Mn2ZrGe2, (100) film, about 8 Å thick (on the ordered crystal's own axes), with Fe for the outermost Mn; HSE06; calculated band gap E<sub>g</sub> 0.00 eV
SrAlInGe<sub>2</sub>O<sub>8</sub> (space group P3); HSE06; calculated band gap E<sub>g</sub> 4.46 eV
HgZn<sub>3</sub>S<sub>4</sub> (space group Amm2); HSE06; calculated band gap E<sub>g</sub> 2.08 eV
In<sub>4</sub>AlPSb<sub>4</sub> (space group Imm2); WC; calculated band gap E<sub>g</sub> 0.00 eV